First-principles data

[DFT-HSE06] vacant O site near the boundary between Al2O3 and Al0.25Ga0.75N(0001), Al2O3/Al0.25Ga0.75N interface #2 (N-polar, (000-1)), 1.7 Å on the amorphous Al2O3 side, bonded to 3 Al, EF at the valence-band top of Al0.25Ga0.75N, O2 molecules as reference (remark: one site in one model; the defect moves or rebonds away from this site; not checked against measurements): formation energy (charge 0) = 6.31 eV
[rev-vdW-DF2] CHOH on Ru(10-15) (remark: this method missed its lab check): formation energy (against CH4(g), H2O(g) and H2(g)) = 0.85 eV
[DD-PBE0] F-doped amorphous In-Ga-O (one F_O, In:Ga = 1:2), on O site, pre-defect bond distances to Ga/In/In = 1.83/2.06/2.15 Å, EC − EF = 0, w.r.t. ½F2 and ½O2 (remark: a learned potential made the glass; not checked against measurements; one site in one model): formation energy (charge +1) = 0.33 eV, formation energy (charge -1) = -0.49 eV
[r2SCAN+rVV10//rev-vdW-DF2] Al(CH3)2Cl2 on Al/Sc-terminated Al3Sc(111) (remark: the same calculation in rev-vdW-DF2 missed its lab check; some starts fell apart, so it may be short-lived): formation energy (against Al(s), CH4(g), HCl(g) and H2(g)) = -2.66 eV
[DFT-HSE06] oxygen interstitial in melt-quenched amorphous InGaZnO4 (270 K/ps), at a site where it rests at charge 0 as a peroxide ion, with O bonded to Zn at 2.00 Å, In at 2.09 Å, and O bonded to In at 2.12 Å, Zn at 2.27 Å, Zn at 2.32 Å, Fermi level at the conduction band minimum, against ½O2 (remark: a learned potential made the glass; not checked against measurements, and a related check on crystals missed; one site in one model): formation energy (charge 0) = 0.80 eV
[r2SCAN+rVV10//rev-vdW-DF2] HCO adsorbed on the (100) face of CoSi terminated by both cobalt and silicon and already bearing 13.7 silicon adatoms per square nanometer, slab cell with a surface area of 1.17 nm² (remark: the same calculation in rev-vdW-DF2 missed its lab check on clean surfaces; the surface itself rearranges; the slab's lower magnetic state isn't used): formation energy (against CH4(g), H2O(g) and H2(g)) = 0.79 eV
[HISS] O vacancy near the interface of monoclinic-phase HfO2(001) on an amorphous SiO2 layer, 6.2 Å into the amorphous SiO2 from interface 2, at a site bonded to 2 Si, Fermi level at the VBM of monoclinic HfO2, against O2 molecules (remark: one site in one model; includes a wider rearrangement of the stack; not checked against measurements): formation energy (charge +1) = 3.13 eV
[optB88-vdW//rev-vdW-DF2] CH2NH2 adsorbed on Si-terminated MnP-type RhSi(011) (axes b < a < c) (remark: the same calculation in rev-vdW-DF2 missed its lab check): formation energy (against CH4(g), NH3(g) and H2(g)) = 0.42 eV
[DFT-HSE06] H_i near the a-HfO2/a-InGa3Zn2O8 interface, d = 6.3 Å from interface 1 into a-InGa3Zn2O8, bonding: 1 O (q = +1), 1 Ga + 1 Zn (q = -1), EF = VBM of a-InGa3Zn2O8, reference: molecular H2 (remark: one site in one model; includes a wider rearrangement of the stack; not converged with the cell's size; not checked against measurements): formation energy (charge +1) = -3.66 eV
[optB88-vdW//rev-vdW-DF2] TaCl2 adsorbed on N-terminated ε-TaN(10-11) (remark: the same calculation in rev-vdW-DF2 missed its lab check): formation energy (against Ta(s), HCl(g) and H2(g)) = -3.78 eV
[optB88-vdW//rev-vdW-DF2] CH3N(C)CH2 on Rh(111) (remark: the same calculation in rev-vdW-DF2 missed its lab check): formation energy (against CH4(g), NH3(g) and H2(g)) = 2.86 eV
[HISS] interstitial H near the Si(001)/Si4O5N2 interface, 1.3 Å into the Si from interface 1, bonded to 1 Si at charge +1, bonded to 1 Si at charge -1, Fermi level at the VBM of Si, against H2 molecules (remark: one site in one model; includes a wider rearrangement of the stack; its depth differs with its charge; not checked against measurements): formation energy (charge +1) = -0.48 eV
[optB88-vdW//rev-vdW-DF2] CH3CC on Si/Ti-terminated Ti5Si3(0001) (remark: the same calculation in rev-vdW-DF2 missed its lab check; its magnetic state may differ from rev-vdW-DF2's; the program warned about an electronic state): formation energy (against CH4(g) and H2(g)) = 1.39 eV
[r2SCAN+rVV10//rev-vdW-DF2] CH3C(C)CH3 adsorbed on Ni(111) (remark: the same calculation in rev-vdW-DF2 missed its lab check): formation energy (against CH4(g) and H2(g)) = 3.25 eV
[optB88-vdW//rev-vdW-DF2] SiHI2 on Ni-terminated delta-Ni2Si(100) (axes b < a < c) (remark: the same calculation in rev-vdW-DF2 missed its lab check; some starts fell apart, so it may be short-lived): formation energy (against HI(g), SiH4(g) and H2(g)) = -3.83 eV
[optB88-vdW//rev-vdW-DF2] CH3CH2C on a C54 TiSi2(131) surface terminated by both Si and Ti atoms (indexed with a < b < c) (remark: the same calculation in rev-vdW-DF2 missed its lab check): formation energy (against CH4(g) and H2(g)) = 1.72 eV
[optB88-vdW//rev-vdW-DF2] CH3C(O)O on Ir(111) (remark: the same calculation in rev-vdW-DF2 missed its lab check): formation energy (against CH4(g), H2O(g) and H2(g)) = 1.25 eV
[DD-PBE0] an interstitial O2 molecule in amorphous In-Ga-Zn oxide (In:Ga:Zn = 3:1:1), at a site beside a void where it rests at charge 0 as a triplet O2 molecule, with O bonded to In at 2.59 Å, and O bonded to no metal, Fermi level at the conduction band minimum, against O2 gas (remark: a learned potential made the glass; not checked against measurements, and a related check on crystals missed; without dispersion; one site in one model): formation energy (charge 0) = 1.22 eV
[r2SCAN+rVV10//rev-vdW-DF2] CH3CH(CH3)NCHCHNC(CH)CH3 on Al/Ni-terminated NiAl(110) (remark: the same calculation in rev-vdW-DF2 missed its lab check): formation energy (against CH4(g), NH3(g) and H2(g)) = 8.25 eV
[DFT-r2SCAN] O_i defect in amorphous In-Zn oxide, cation ratio In:Zn = 1:5, at a site where it rests at charge 0 as a peroxide ion, with O bonded to Zn at 1.99 Å, In at 2.21 Å, and O bonded to Zn at 2.03 Å, In at 2.20 Å, In at 2.47 Å, Fermi level at the conduction band minimum, against ½O2 (remark: a learned potential made the glass; not checked against measurements, and a related check on crystals missed; a single hole may be bound too weakly; one site in one model; includes a lasting rearrangement of the glass): formation energy (charge -1) = 0.08 eV
[r2SCAN+rVV10//rev-vdW-DF2] Al(acac) adsorbed on Mo(111), acac: acetylacetonate (remark: the same calculation in rev-vdW-DF2 missed its lab check): formation energy (against Al(s), CH4(g), H2O(g) and H2(g)) = 1.31 eV
[rev-vdW-DF2] CH3CH(CH3)NCCH3 adsorbed on Ni/Si-terminated NiSi(111) (remark: this method missed its lab check): formation energy (against CH4(g), NH3(g) and H2(g)) = 2.85 eV
[RPBE//rev-vdW-DF2] MoO2(NH2)Cl2 adsorbed on the Mo/N-terminated (001) surface of β-Mo2N (remark: the same calculation in rev-vdW-DF2 missed its lab check): formation energy (against Mo(s), HCl(g), NH3(g), H2O(g) and H2(g)) = -4.34 eV
[RPBE//rev-vdW-DF2] TiH(N(CH3)2)2Cl adsorbed on Al-terminated γ-TiAl(110) (remark: the same calculation in rev-vdW-DF2 missed its lab check): formation energy (against Ti(s), CH4(g), NH3(g), HCl(g) and H2(g)) = 1.38 eV
[optB88-vdW//rev-vdW-DF2] N(CH3)2 adsorbed on Si-terminated ZrSi2(021) (axes c < a < b) (remark: the same calculation in rev-vdW-DF2 missed its lab check): formation energy (against CH4(g), NH3(g) and H2(g)) = 0.42 eV
[DFT-HSE06] F_i defect in amorphous In-Ga oxide, cation ratio In:Ga = 2:1, mean over 3 sites with 1 In + 1 Ga around the defect's anion, Fermi level at the conduction band minimum, against ½F2 (remark: a learned potential made the glass; not checked against measurements): formation energy (charge -1) = -2.67 eV
[DFT-r2SCAN] N-doped amorphous Ga-Zn-O (one N_O, Ga:Zn = 1:5), mean across sites, EF at CBM, reservoirs ½N2 and ½O2 (remark: a learned potential made the glass; not checked against measurements, and a related check on crystals missed): formation energy (charge +1) = 5.56 eV, formation energy (charge -1) = 3.87 eV
[RPBE//rev-vdW-DF2] Co(iPr-dad) adsorbed on Co/Si-terminated CoSi2(110), iPr-dad: 1,4-diisopropyl-1,4-diazabutadiene (remark: the same calculation in rev-vdW-DF2 missed its lab check): formation energy (against Co(s), CH4(g), NH3(g) and H2(g)) = 8.40 eV
[DFT-r2SCAN] near-interface V_Ge in a SiO2/Si0.75Ge0.25(001) stack (Si0.75Ge0.25 strained to the Si lattice), 2.1 Å into the Si0.75Ge0.25 from interface 1, at a site bonded to 1 Ge + 3 Si, Fermi level at the VBM of Si0.75Ge0.25, against Ge (remark: one site in one model; not checked against measurements): formation energy (charge +1) = 2.29 eV, formation energy (charge -2) = 2.97 eV
[DFT-r2SCAN] vacant O site near the boundary between non-crystalline HfO2 and non-crystalline InGaZn4O7, d = 0.9 Å from interface 2 into a-InGaZn4O7, first shell 1 Hf / 1 In / 2 Zn, EF = EV (a-InGaZn4O7), μ ref. O2 molecule (remark: one site in one model; a nearby site is lower; a lower state of another sort isn't counted; not converged with the cell's size; a lower structure may be missing; not checked against measurements): formation energy (charge +2) = 2.35 eV
[r2SCAN+rVV10//rev-vdW-DF2] SiH3 on the Si-terminated (110) surface of Mo3Si (remark: the same calculation in rev-vdW-DF2 missed its lab check): formation energy (against SiH4(g) and H2(g)) = -1.31 eV
[DD-PBE0] N on O's site in amorphous In-Ga oxide (In:Ga = 3:1), at an O site originally bonded to Ga at 1.82 Å, In at 2.23 Å, In at 2.24 Å, Fermi level at the conduction band minimum, against ½N2 and ½O2 (remark: a learned potential made the glass; not checked against measurements, and a related check on crystals missed; a single hole may be bound too weakly; one site in one model): formation energy (charge 0) = 4.47 eV